DFT results

Within ωB97X-D3(BJ), the formation of InF2 and HF from InF3 and a free H atom via gas-phase abstraction is found to have an activation entropy at 298 K and 1 bar relative to the separated reactants on the doublet surface of -86.8 J/(mol K) and a ΔE_ZPE (doublet TS minus separated reactants) of 7.4 kJ/mol.

Within ωB97X-D3(BJ), the gas-phase protolysis Co(CH2CHCH2)(CO)3 + HCl → CoCl(CO)3 + CH3CHCH2 is found to have a ΔS‡(298 K, 1 bar) from separated reactants on the triplet surface of -96.9 J/(mol K) and a zero-point component of ΔH‡ for the S = 1 pathway vs. separated reactants of -12.8 kJ/mol.

the homogeneous gas reaction in which Ta(CH3)3Cl2 and SiH2Cl2 swap ligands to yield Ta(CH3)2Cl3 and SiH2ClCH3 was studied in ωB97X-D3(BJ), where its ΔS‡ (298 K, 1 bar, singlet path, vs. separated reactants) equals -191.8 J/(mol K) and its ZPE(TS) − ΣZPE(isolated reactants) for the singlet path equals 7.9 kJ/mol.

Within ωB97X-D3(BJ), the gas-phase reaction Si(CH3)3(NHSi(CH3)3) + Si(OH)(CH3)(OSiH3)2 → Si(CH3)(OSiH3)2(OSi(CH3)3) + Si(CH3)3(NH2) (second reactant: a molecular model of a silanol beside a methyl; surface modeled: a low-k organosilicate) is found to have a ΔS‡ (298 K, 1 bar, singlet path, vs. separated reactants) of -237.7 J/(mol K) and a ZPE(TS) − ΣZPE(isolated reactants) for the singlet path of 12.5 kJ/mol.

the gas-phase reaction HfCpCl3 + SiH3OH → Hf(OSiH3)CpCl2 + HCl (second reactant: a molecular model of a lone silanol, in its smallest model; surface modeled: silica) was studied in ωB97X-D3(BJ), where its ΔS‡ (298 K, 1 bar, singlet path, vs. separated reactants) equals -185.2 J/(mol K) and its ZPE(TS) − ΣZPE(isolated reactants) for the singlet path equals -5.8 kJ/mol.

Within ωB97X-D3(BJ), the gas-phase reaction MoCl5 + HOSiH2OSiH2OH → Mo(OSiH2OSiH2OH)Cl4 + HCl (path: proton relay through the neighboring OH; second reactant: a molecular model of a pair of neighbouring silanols; surface modeled: silica) is found to have an activation entropy at 298 K and 1 bar relative to the separated reactants on the doublet surface of -227.0 J/(mol K) and a ΔE_ZPE (doublet TS minus separated reactants) of 3.6 kJ/mol.

the homogeneous gas reaction in which SiH2I2 and Al(CH3)3 swap ligands to yield SiHI2CH3 and AlH(CH3)2 was studied in ωB97X-D3(BJ), where its ΔS‡ (298 K, 1 bar, singlet path, vs. separated reactants) equals -188.9 J/(mol K) and its ZPE(TS) − ΣZPE(isolated reactants) for the singlet path equals 11.6 kJ/mol.

the homogeneous gas reaction in which MoO2Br2 and SiH2Cl2 swap ligands to yield MoO2BrCl and SiH2BrCl was studied in ωB97X-D3(BJ), where its ΔS‡ (298 K, 1 bar, singlet path, vs. separated reactants) equals -175.6 J/(mol K) and its ZPE(TS) − ΣZPE(isolated reactants) for the singlet path equals 2.7 kJ/mol.

the gas-phase reaction HfCpCl3 + Si(OSiH3)3 → HfCpCl2 + SiCl(OSiH3)3 (second reactant: a molecular model of an E′ centre, which is a threefold Si with an unpaired electron; surface modeled: silica) was studied in ωB97X-D3(BJ), where its activation entropy at 298 K and 1 bar relative to the separated reactants on the doublet surface equals -227.9 J/(mol K) and its ΔE_ZPE (doublet TS minus separated reactants) equals 5.7 kJ/mol.

vapor-phase SiH4 addition to WO2Cl2 producing WO(SiH3)(OH)Cl2 was studied in ωB97X-D3(BJ), where its ΔS‡ (298 K, 1 bar, singlet path, vs. separated reactants) equals -140.0 J/(mol K) and its ZPE(TS) − ΣZPE(isolated reactants) for the singlet path equals 0.4 kJ/mol.

the gas-phase silylation Zn(C2H5)2 + SiHCl3 → Zn(SiCl3)(C2H5) + C2H6 was studied in ωB97X-D3(BJ), where its ΔS‡ (298 K, 1 bar, singlet path, vs. separated reactants) equals -163.4 J/(mol K) and its ZPE(TS) − ΣZPE(isolated reactants) for the singlet path equals -5.9 kJ/mol.

Within ωB97X-D3(BJ), the gas-phase reaction HfI4 + Si(OCH3)(OSiH3)3 → Hf(CH3O)I3 + SiI(OSiH3)3 (second reactant: a molecular model of a methoxy group; surface modeled: silica) (remark: another of the model's groups binds in the highest saddle, which may lie too low) is found to have a ΔS‡ (298 K, 1 bar, singlet path, vs. separated reactants) of -250.1 J/(mol K) and a ZPE(TS) − ΣZPE(isolated reactants) for the singlet path of 7.4 kJ/mol.

Within ωB97X-D3(BJ), Si(CH3)4 + OH → Si(CH2)(CH3)3 + H2O (abstraction, gas phase) is found to have an activation entropy at 298 K and 1 bar relative to the separated reactants on the doublet surface of -107.0 J/(mol K) and a ΔE_ZPE (doublet TS minus separated reactants) of -5.4 kJ/mol.

the gas-phase abstraction Si(CH3)3(N(CH3)2) + CH3 → Si(CH3)3(N(CH2)(CH3)) + CH4 was studied in ωB97X-D3(BJ), where its activation entropy at 298 K and 1 bar relative to the separated reactants on the doublet surface equals -128.6 J/(mol K) and its ΔE_ZPE (doublet TS minus separated reactants) equals -2.0 kJ/mol.

the gas-phase ligand exchange WH2Cp2 + Al(CH3)3 → WH2(CH3)Cp + Al(CH3)2Cp was studied in ωB97X-D3(BJ), where its ΔS‡ (298 K, 1 bar, singlet path, vs. separated reactants) equals -214.4 J/(mol K) and its ZPE(TS) − ΣZPE(isolated reactants) for the singlet path equals 13.8 kJ/mol.

Within ωB97X-D3(BJ), the gas-phase reaction Zr(N(CH3)2)4 + HOSiH2OSiH2OH → Zr(OSiH2OSiH2OH)(N(CH3)2)3 + HN(CH3)2 (path: proton relay through the neighboring OH; second reactant: a molecular model of a pair of neighbouring silanols; surface modeled: silica) is found to have a ΔS‡ (298 K, 1 bar, singlet path, vs. separated reactants) of -243.6 J/(mol K) and a ZPE(TS) − ΣZPE(isolated reactants) for the singlet path of 6.4 kJ/mol.

the reaction of WOF4 with SiH4 to form WO(SiH3)F3 and HF in the gas phase was studied in ωB97X-D3(BJ) (ωB97X-V for some structures), where its ΔS‡ (298 K, 1 bar, singlet path, vs. separated reactants) equals -129.3 J/(mol K) and its ZPE(TS) − ΣZPE(isolated reactants) for the singlet path equals -2.0 kJ/mol.

the gas-phase protolysis TiBr4 + CH3OH → Ti(CH3O)Br3 + HBr was studied in ωB97X-D3(BJ), where its ΔS‡ (298 K, 1 bar, singlet path, vs. separated reactants) equals -146.2 J/(mol K) and its ZPE(TS) − ΣZPE(isolated reactants) for the singlet path equals -11.7 kJ/mol.

the gas-phase abstraction Ir(MeCp)(chd) + H → Ir(cyclo[CH2CHCHCHCHCH])(MeCp) + H2 (chd: 1,3-cyclohexadiene) was studied in ωB97X-D3(BJ), where its activation entropy at 298 K and 1 bar relative to the separated reactants on the doublet surface equals -100.0 J/(mol K) and its ΔE_ZPE (doublet TS minus separated reactants) equals -6.6 kJ/mol.

Within ωB97X-D3(BJ), the gas-phase silylation GeCl4 + SiHCl3 → GeCl3SiCl3 + HCl is found to have a ΔS‡ (298 K, 1 bar, singlet path, vs. separated reactants) of -153.4 J/(mol K) and a ZPE(TS) − ΣZPE(isolated reactants) for the singlet path of -7.3 kJ/mol.

Within ωB97X-D3(BJ), the gas-phase reaction HfCpCl3 + SiH(NH2)3 → HfHCl3 + Si(NH2)3(cyclo[CHCHCHCHCH]) (second reactant: a molecular model of a hydride on nitride; surface modeled: silicon nitride) (remark: another of the model's groups binds in the highest saddle, which may lie too low) is found to have a ΔS‡ (298 K, 1 bar, singlet path, vs. separated reactants) of -218.6 J/(mol K) and a ZPE(TS) − ΣZPE(isolated reactants) for the singlet path of 7.4 kJ/mol.

the gas-phase reaction HfCp2Cl2 + SiH3NHSiH3 → Hf(N(SiH3)2)Cp2Cl + HCl (second reactant: a molecular model of an imide bridge; surface modeled: silicon nitride) was studied in ωB97X-D3(BJ), where its ΔS‡ (298 K, 1 bar, singlet path, vs. separated reactants) equals -214.1 J/(mol K) and its ZPE(TS) − ΣZPE(isolated reactants) for the singlet path equals -4.8 kJ/mol.

Within ωB97X-D3(BJ), the gas-phase reaction SiCl3(CH2CH2CH3) + cyclo[NHSiH2NHSiH2] → SiCl2(CH2CH2CH3)(NHSiH2NHSiH2Cl) (second reactant: a molecular model of a silazane ring of two Si; surface modeled: silicon nitride) (remark: a structure keeps a stray imaginary mode) is found to have a ΔS‡ (298 K, 1 bar, singlet path, vs. separated reactants) of -197.0 J/(mol K) and a ZPE(TS) − ΣZPE(isolated reactants) for the singlet path of 9.7 kJ/mol.

Within ωB97X-D3(BJ), the homogeneous gas reaction in which Rh(CH2CHCH2)3 and SiH2I2 swap ligands to yield Rh(CH2CHCH2)2I and SiH2ICH2CHCH2 is found to have a ΔS‡ (298 K, 1 bar, singlet path, vs. separated reactants) of -192.2 J/(mol K) and a ZPE(TS) − ΣZPE(isolated reactants) for the singlet path of 7.1 kJ/mol.

the vapor-phase oxidative addition (OA) step Ir(CH2CHCH2)(CO)3 + H2O → IrH(CH2CHCH2)(OH)(CO)3 was studied in ωB97X-D3(BJ), where its ΔS‡ (298 K, 1 bar, singlet path, vs. separated reactants) equals -136.4 J/(mol K) and its ZPE(TS) − ΣZPE(isolated reactants) for the singlet path equals -3.3 kJ/mol.

Within ωB97X-D3(BJ), the vapor-phase oxidative addition (OA) step CuCl + HI → CuHClI is found to have a ΔS‡(298 K, 1 bar) from separated reactants on the triplet surface of -96.2 J/(mol K) and a zero-point component of ΔH‡ for the S = 1 pathway vs. separated reactants of -0.9 kJ/mol.

the gas-phase insertion reaction of SiH2 with SiHCl3 giving SiH2ClSiHCl2 was studied in ωB97X-D3(BJ), where its ΔS‡ (298 K, 1 bar, singlet path, vs. separated reactants) equals -148.5 J/(mol K) and its ZPE(TS) − ΣZPE(isolated reactants) for the singlet path equals 9.1 kJ/mol.

Within ωB97X-D3(BJ), the reaction of TiI4 with SiH2Cl2 to form Ti(SiHCl2)I3 and HI in the gas phase is found to have a ΔS‡ (298 K, 1 bar, singlet path, vs. separated reactants) of -142.6 J/(mol K) and a ZPE(TS) − ΣZPE(isolated reactants) for the singlet path of -6.0 kJ/mol.

Within ωB97X-D3(BJ), the protonolysis reaction SiCl4(g) + H2O(g) → SiCl3OH(g) + HCl(g) is found to have a ΔS‡ (298 K, 1 bar, singlet path, vs. separated reactants) of -133.8 J/(mol K) and a ZPE(TS) − ΣZPE(isolated reactants) for the singlet path of -0.2 kJ/mol.

the homogeneous gas reaction in which MoOCl4 and SiH2I2 swap ligands to yield MoOCl3I and SiH2ClI was studied in ωB97X-D3(BJ), where its ΔS‡ (298 K, 1 bar, singlet path, vs. separated reactants) equals -181.5 J/(mol K) and its ZPE(TS) − ΣZPE(isolated reactants) for the singlet path equals 2.9 kJ/mol.

the homogeneous gas reaction in which MoO2F2 and Zn(C2H5)2 swap ligands to yield MoO2(C2H5)F and Zn(C2H5)F was studied in ωB97X-D3(BJ), where its ΔS‡ (298 K, 1 bar, singlet path, vs. separated reactants) equals -177.4 J/(mol K) and its ZPE(TS) − ΣZPE(isolated reactants) for the singlet path equals 2.9 kJ/mol.

Within ωB97X-D3(BJ), the gas-phase abstraction Ru(CH2CHCHCH2)(PhEt) + OH → Ru(cyclo[C(CHCH3)CHCHCHCHCH])(CH2CHCHCH2) + H2O (PhEt: ethylbenzene) is found to have an activation entropy at 298 K and 1 bar relative to the separated reactants on the doublet surface of -149.0 J/(mol K) and a ΔE_ZPE (doublet TS minus separated reactants) of -3.5 kJ/mol.